PBEsol (partly with r2SCAN force constants) + T-matrix and Boltzmann transport gives a Sc-on-Zn substitution in IGZO (ZnInGaO4) in R3m (ordered approximant, 1e20 defects/cc, each with charge +1, excl. free-carrier scattering, directional avg.) (remark: the same calculation in r2SCAN missed its lab check on dopants that give free carriers; the defect's scattering is probably a little low; the real, disordered material conducts heat much less well) a phonon thermal conductivity kph at 300 K for a Casimir length of 20 nm of 5.18 W/m·K, a phonon thermal conductivity kph at 300 K for a Casimir length of 100 nm of 9.22 W/m·K and a phonon thermal conductivity kph at 300 K for a Casimir length of 1000 nm of 15.8 W/m·K.
r2SCAN+rVV10 predicts that the etch step (*O)2SiF2 + HF(g) → (*O)SiF3 + *OH (HF breaking the Si-O back bond, with a neighbouring group of the surface as the proton's relay; once the site has reacted with 1 HF) on SiO2(101) (α-cristobalite) with a surface hydroxyl density of 4.9 nm⁻² in the form of single silanols (surface unit cell of 1.63 nm²) has a zero-point correction to the activation barrier from the adsorbed state of -0.02 eV, a ΔZPE‡ (separated reactants → TS) of 0.09 eV, a ΔZPE_ads (before reaction) of 0.1 eV and a ZPE(product) − ZPE(separated reactants) of 0.11 eV.